First-principles data

Crystal, Space group, Case, Method, Remark, γ_surf [J m-2]
Ag1 O1 Rb3, "Pm-3m, No. 221", (221) surface, r2SCAN, may be polar, 0.19